a free-standing (011) film of 8 cation layers cut from polar orthorhombic (Pca21) HfO2, polar axis c, with 5 H2O taken up on each face per 37 Å² cell; r2SCAN+rVV10 (remark: not checked against measurements); mean Bader charge of H2O bound to no cations (at the polarization's negative face) -0.01 e; mean bond distance of H2O with 1 neighboring cation at the surface with negative polarization charge 2.27 Å; average Bader charge of H2O coordinated to 1 cation on the negatively polarized surface 0.02 e
a free-standing (100) film of 6 cation layers cut from polar orthorhombic (Pca21) ZrO2, polar axis c, with 4 H2O taken up on each face per 26 Å² cell; r2SCAN+rVV10 (remark: not checked against measurements; some molecules are loosely bound and turn easily; sensitive to the arrangement of H); mean Bader charge of H2O bound to no cations (at the face with the lower vacuum level) 0.00 e
a free-standing (101) film of 8 cation layers cut from polar orthorhombic (Pca21) Hf0.5Zr0.5O2, polar axis c, Hf and Zr in alternate planes, with 4 H2O taken up on each face and 1 × (H⁺ taken off on the positive face and H⁺ added on the negative face) per 37 Å² cell; r2SCAN+rVV10 (remark: not checked against measurements); mean Bader charge of H2O bound to no cations (at the polarization's negative face) -0.02 e; mean bond distance of H2O with 1 neighboring cation at the surface with negative polarization charge 2.30 Å; average Bader charge of H2O coordinated to 1 cation on the negatively polarized surface 0.00 e
isolated slab of 6 cation layers cleaved from bulk rutile GeO2 (P42/mnm) along the (101) plane, 2×1 supercell, 5 H2O adsorbed on each surface per 46 Å² cell; r2SCAN+rVV10 (remark: not checked against measurements); Bader charge averaged over surface H2O species that bind no cation 0.01 e